| compound | symmetry | system | theory | remark | result |
|---|---|---|---|---|---|
| Ca2Ag | P-62m | (10-10) surface, 7.1 Å film | GAM | doubtful: it includes the strain energy of another functional's geometry | surface energy 0.66 J/m² |
| SiSn | #199 | - | DFT (LDA) | doubtful: it includes the strain energy of another functional's geometry | formation energy 0.30 eV per atom |
| Zn4SSe2Te | #160 | O_S center, 1 out of 4 | DFT (r2SCAN) | - | lattice constant a 4.012 Å; lattice constant c 39.16 Å; mean distance from the doped site to its 4 nearest neighbours 2.120 Å; change in volume per atom -2.519 % |
| Zn3Hg3S4Se2 | #8 | neutral Zn_i center, periodic cell with 36 atoms | DFT-PBEsol | doubtful: a label or description may not fit the structure that was computed | largest shift of a host atom 2.705 Å |
| CaSrRb2As2 | #115 | S_As center, 1 out of 8 | DFT (r2SCAN) | - | substitution energy -0.59 eV |
| LuHOSe | #11 | - | DFT (r2SCAN) | doubtful | hole mass (harmonic mean over directions) 0.771 m_e |
| Cd6YLa | #123 | - | DFT (r2SCAN) | - | density of states within about 0.4 eV of the Fermi level 0.346 states/eV per atom; shear modulus (Hill average) 23.06 GPa; Young's modulus (Hill average) 61.44 GPa; elastic constant C11 97.98 GPa; elastic constant C12 33.99 GPa; elastic constant C13 51.72 GPa |
| Ga4Te2SeS | #6 | - | rev-vdW-DF2 | - | formation energy -0.46 eV per atom |
| Sn2Ru3Sc (10-10) surface | #164 | 11.7 Å thick film | DFT (r2SCAN) | - | mean distance to the nearest neighbour 2.670 Å; distance between the film's outermost nuclei 10.46 Å; shortest distance between two atoms 2.538 Å |
| Ti2TaSr3O9 | #164 | - | hybrid DFT (HSE06) | - | density of states within about 0.4 eV of the Fermi level 0.179 states/eV per atom |
| Ti4CoSn | P4/mcc | In substituting for Sn, 1 in 4 | DFT (r2SCAN) | - | density of states within about 0.4 eV of the Fermi level 1.223 states/eV per atom |
| MgCuAgI4 | I-4 | - | PBEsol+D3(BJ) | - | longitudinal speed of sound in a polycrystal 2.676 km/s; transverse speed of sound in a polycrystal 1.226 km/s; elastic Debye temperature 130.3 K |